DFT results

A surface C atom (bonded to 3 C, and to C of the adsorbate; 0.1 Å above the adsorbate-free surface's top heavy atom) beside reacted SiMe3Cl (split into C2H6ClSi (on C) and CH3 (on C)) on (2×1)-reconstructed bare diamond(100) surface with unbuckled dimers (coverage 0.99 per nm²) was studied in r2SCAN+rVV10 (remark: other products may be lower), where its shortest C–C bond length equals 1.53 Å, its largest bond length d(C–C) equals 1.66 Å and its distance from C to the bonded C atom of the adsorbate equals 1.51 Å. A C atom (in C6H7; bonded to 3 C, and to Al of the surface) of reacted Pt(MeCp)Me3 (split into C3H9Pt (on Al) and C6H7 (on Al)) on clean Al(111) surface (coverage 0.91 per nm²) was studied in r2SCAN+rVV10 (remark: other products may be lower), where its shortest C–C bond length equals 1.42 Å, its largest bond length d(C–C) equals 1.49 Å, its distance from adsorbate C to the bonded surface Al atom equals 2.30 Å and its height along the surface normal, measured from the adsorbate-free slab's topmost heavy atom equals 4.1 Å. Within r2SCAN+rVV10, a C atom (in C11H19O2; bonded to 4 C; one of 2 alike) of reacted 2,2,6,6-tetramethyl-3,5-heptanedione (enol) (split into C11H19O2 (on Cu) and H (on O)) on bare (111) face of Cu2O (coverage 0.81 per nm²) (remark: another termination may be more stable; the surface is metastable, as it has a lower form; includes a rearrangement of the slab; other products may be lower) is found to have a shortest C–C bond length of 1.53 Å, a largest bond length d(C–C) of 1.54 Å and a height along the surface normal, measured from the adsorbate-free slab's topmost heavy atom of 3.1 Å.